DFT results

WGa (P4/nmm) was studied in DFT-r2SCAN, where its net moment equals 0.00 μB/atom. Within r2SCAN+U, Al2Ti3O5 (P1) (remark: the magnetic order is undecided) is found to have a net moment of 0.06 μB/atom. Co3Ni3C (P-3m1) was studied in DFT-r2SCAN (remark: the magnetic order is undecided), where its net moment equals 1.10 μB/atom. Within DFT-r2SCAN, IrVO3 (P-31m) (remark: the magnetic order is undecided) is found to have a net moment of 0.10 μB/atom. CrFe3As3 (Cm) was studied in r2SCAN+rVV10, where its net moment equals 1.58 μB/atom. SrC2 (C2/m) was studied in DFT-r2SCAN, where its net moment equals 0.00 μB/atom. Within DFT-PBEsol, Nb4Mn6ZnGa (P-3m1) (remark: the magnetic order is undecided) is found to have a net moment of 0.15 μB/atom. Within DFT-PBEsol, CoRu2 (P-3m1) (remark: the magnetic order is undecided) is found to have a net moment of 0.00 μB/atom. Within r2SCAN+U, Ba3Ni2O5 (Cmcm) is found to have a net moment of 0.00 μB/atom. PbNi2SnO6 (R3) was studied in r2SCAN+U, where its net moment equals 0.00 μB/atom. Within r2SCAN+U, monoclinic Li2FeSiO4 (P21/c) is found to have a net moment of 0.00 μB/atom. SrVO3F (P4/nmm) was studied in DFT-r2SCAN, where its net moment equals 0.00 μB/atom.